{"compound": "Ca2RhPt3 intermetallic", "space_group": "R-3m", "system": "[1-100], [0001] shear strain component = +4.5%", "method": "hybrid DFT (HSE06)", "density of states within about 0.2 eV of the Fermi level [states/eV per atom]": 0.313, "energy relative to the unstrained cell [meV/atom]": 7.428, "shear stress [GPa]": 2.879}
{"compound": "Hf3Si3N8", "space_group": "R-3m", "method": "vdW-DF3-opt2", "lowest optical phonon at the zone centre (negative if imaginary) [cm⁻¹]": 119.5}